Computed values

According to r2SCAN, the Fe₅Al₄Si (311̄) surface (space group C2/m) has a surface energy γ of 1.6 J m⁻². At the r2SCAN level, the Sr₃Ga₂O₆ (010) surface (space group P2₁/c) shows a surface energy γ of 0.7 J m⁻². According to r2SCAN, the Li₂CdSiO₄ (010) surface (space group Pmn2₁) has a surface energy γ of 0.6 J m⁻². At the r2SCAN level, the (10-11) surface of CeIr2B (space group P6222) shows a surface energy γ of 1.6 J m⁻². At the r2SCAN+rVV10 level, the Gd₃GaO (100) surface (space group Pm3̄m) shows a surface energy γ of 1.2 J m⁻². According to r2SCAN, the HfVW (103) surface (space group Imma) has a surface energy γ of 2.7 J m⁻². According to r2SCAN, the Ti₄GaN₂ (101̄2) surface (space group P6₃/mmc) has a surface energy γ of 2.1 J m⁻². According to r2SCAN, the LaGa₂ (0001) surface (space group P6/mmm) has a surface energy γ of 1.4 J m⁻². At the RPBE level, the Cu₅S₄ (101) surface (space group I4̄2m) shows a surface energy γ of 0.2 J m⁻². At the r2SCAN+rVV10 level, the (110) surface of galena (PbS) (space group Fm-3m) shows a surface energy γ of 0.5 J m⁻². At the r2SCAN level, the Ta₁₁V₄ (210) surface (space group P4₂/mnm) shows a surface energy γ of 2.9 J m⁻². According to r2SCAN+rVV10, the bismuth monotelluride (0001) surface (space group P3̄m1) has a surface energy γ of 0.2 J m⁻². According to r2SCAN, the TaV₃C₂ (101) surface (space group Imma) has a surface energy γ of 2.9 J m⁻². At the r2SCAN+rVV10 level, the KSbSe₂ (011) surface (space group P1̄) shows a surface energy γ of 0.3 J m⁻². According to r2SCAN, the Be₈Cd₇PbGe₁₆P₃₂ (211) surface (space group I4̄) has a surface energy γ of 0.7 J m⁻². At the r2SCAN level, the Mg₇Zn₁₆BeS₂₄ (111̄) surface (space group Pm) shows a surface energy γ of 0.5 J m⁻². According to r2SCAN+rVV10, the PbTe₂ (001) surface (space group I4/mcm) has a surface energy γ of 0.4 J m⁻². According to r2SCAN+rVV10, the HgInAlS₄ (101) surface (space group I4̄) (remark: may be polar) has a surface energy γ of 0.6 J m⁻². According to r2SCAN, the AgBS₂ (103) surface (space group I4̄2d) has a surface energy γ of 0.3 J m⁻². According to r2SCAN, the ZrZn₂Ga (112) surface (space group P4/mmm) has a surface energy γ of 1.7 J m⁻². At the PBEsol level, the LaVGe₃ (101̄0) surface (space group P6₃/mmc) shows a surface energy γ of 1.2 J m⁻². At the r2SCAN level, the Ag₃SbS₄ (120) surface (space group Pmn2₁) shows a surface energy γ of 0.2 J m⁻². According to r2SCAN, the (100) surface of Y12Bi3SbO28 (space group C2/m) has a surface energy γ of 1.1 J m⁻². At the r2SCAN level, the (131) surface of Y6Mg5Sn (space group Cmmm) shows a surface energy γ of 1.1 J m⁻². At the r2SCAN level, the LaAu₄ (211) surface (space group I4/mmm) shows a surface energy γ of 0.8 J m⁻². At the r2SCAN level, the (11-1) surface of Sr8Ga8O19 (space group Cm) (remark: may be polar) shows a surface energy γ of 1.2 J m⁻². At the r2SCAN level, the (105) surface of PbLa2O2 (space group I4/mmm) (remark: perhaps lowered by a distortion) shows a surface energy γ of 0.8 J m⁻². At the r2SCAN level, the Pd₄AuB (100) surface (space group C2/c) shows a surface energy γ of 1.4 J m⁻². At the r2SCAN+rVV10 level, the (112̄) surface plane of realgar (tetraarsenic tetrasulfide) (space group P2₁/c) shows a surface energy γ of 0.2 J m⁻². According to r2SCAN, the Cu₅Au₄Al (101̄) surface (space group P1̄) has a surface energy γ of 1.2 J m⁻². At the r2SCAN level, the (01-12) surface of Li3AgZn (space group R3m) shows a surface energy γ of 0.7 J m⁻². At the r2SCAN level, the (011) surface of Na4CuTeO6 (space group P2/c) shows a surface energy γ of 0.7 J m⁻².